Simulation summary

At the LDA level, Sc6SiGeS4 (No. 47) (SL with (m, n) = (1, 1)) shows a density of states within about 0.4 eV of the Fermi level of 0.340 states/eV per atom.
At the MACE-MPA-0 (machine-learned potential) level, Pd2B (No. 58) shows a shear modulus (Hill average) of 51.95 GPa, a Young's modulus (Hill average) of 142.5 GPa, a Poisson's ratio (Hill average) of 0.372, a longitudinal speed of sound in a polycrystal of 5.194 km/s, a transverse speed of sound in a polycrystal of 2.345 km/s and an elastic Debye temperature of 333.9 K.